| crystal | space group | measured | functional | remark | result |
|---|---|---|---|---|---|
| K4BaP2S8 | Ibam | - | r2SCAN+rVV10 | - | formation energy from the elements -1.30 eV/atom |
| iron difluoride | No. 60 | FeF2 (P42/mnm): ordered moment = 4 μB (for Fe, 23 K) | r2SCAN+U | - | maximum spin moment within an atomic sphere 3.47 μB; splitting between spin-up and spin-down bands averaged over the top 1 eV of filled states 0.015 eV; splitting between spin-up and spin-down bands averaged over the bottom 1 eV of empty states 0.010 eV; energy change from the most favourable altermagnetic order to the most favourable competing order 4.1 meV per magnetic atom |
| Y3HfN4 | Cmmm | - | r²SCAN | metallic, and in good metals electrons carry most of the heat | electronic thermal conductivity LσT at 300 K (Wiedemann–Franz) 48 W/(m·K); bulk-to-shear modulus ratio 1.34; longitudinal wave speed cL 7.19 km s⁻¹; transverse elastic wave velocity vt 4.40 km s⁻¹; average sound speed v_avg 4.86 km s⁻¹; Debye temperature 604 K; lower limit of lattice thermal conductivity 1.6 W/(m·K) |
| MgCrB4 | No. 191 | - | r²SCAN | - | number of electrons in occupied 3d states per Cr atom 4.9; occupied Cr 3d band center relative to the Fermi level -3.01 eV; number of electrons in occupied 2p states per B atom 2.7; occupied B 2p band center relative to the Fermi level -5.05 eV |